DFT results

At the r2SCAN level, cubic calcium hexafluorozirconate shows a shear modulus G of 24 GPa and an elastic modulus (E) of 64 GPa.

According to r2SCAN, AgBaSi [#71] has a shear modulus G of 18 GPa and an elastic modulus (E) of 48 GPa.

At the PBE level, Pt2Si2Y [#129] shows a shear modulus G of 38.2 GPa and an elastic modulus (E) of 106 GPa.

At the r2SCAN+rVV10 level, CdI4Rb2 [#227] shows a shear modulus G of 3 GPa and an elastic modulus (E) of 10 GPa.

At the r2SCAN level, LaPd2Sn2 [#129] shows a shear modulus G of 19 GPa and an elastic modulus (E) of 55 GPa.

At the PBE level, ScSiSm [#129] shows a shear modulus G of 40 GPa and an elastic modulus (E) of 101 GPa.

According to r2SCAN, NaIrTe4 [P21/c] has a shear modulus G of 31 GPa and an elastic modulus (E) of 77 GPa.

At the r2SCAN level, OsRe2U2 [#63] shows a shear modulus G of 74.2 GPa and an elastic modulus (E) of 197 GPa.

At the r2SCAN level, MoN3Sc [#62] shows a shear modulus G of 141 GPa and an elastic modulus (E) of 357 GPa.

According to PBE, B2CTi2 [#194] has a shear modulus G of 223.6 GPa and an elastic modulus (E) of 515 GPa.

According to r2SCAN, NbBeB [P63/mmc] has a shear modulus G of 220 GPa and an elastic modulus (E) of 504 GPa.

At the r2SCAN level, LiNpO3 [#63] shows a shear modulus G of 67 GPa and an elastic modulus (E) of 174 GPa.

At the r2SCAN level, AlCdLu [#186] shows a shear modulus G of 54.7 GPa and an elastic modulus (E) of 132 GPa.

At the r2SCAN level, GeTaW6 [#123] (nonmagnetic calculation) shows a shear modulus G of 121 GPa and an elastic modulus (E) of 317 GPa.

According to r2SCAN, AuLa2Rh [#38] has a shear modulus G of 21 GPa and an elastic modulus (E) of 56 GPa.

At the PBE level, Ni2Sc2Sn [#127] shows a shear modulus G of 40 GPa and an elastic modulus (E) of 106 GPa.